Computed values

With WC, we obtain for Ni2AgSn (space group #225) a density of states at the Fermi energy of 0.581 states/eV per atom and a mean Fermi velocity ⟨v_F⟩ of 6.078 10⁵ m/s.

With DFT (PBEsol), we obtain for MnTe (space group Fm-3m) (+0.5% biaxial strain in the (111) plane) (remark: not the ground state) a density of states at the Fermi energy of 0.746 states/eV per atom, a mean Fermi velocity ⟨v_F⟩ of 5.228 10⁵ m/s, a spin polarisation near the Fermi level of -35.23 %, a maximum site-projected spin moment of 3.902 μB, an E(ε) − E(0) of 0.323 meV per atom and an average in-plane stress (σ_xx + σ_yy)/2 (tensile > 0) of 0.431 GPa. Experimentally, unstrained MnTe (NiAs type, P63/mmc) has an ordered moment of 5 μB (for Mn).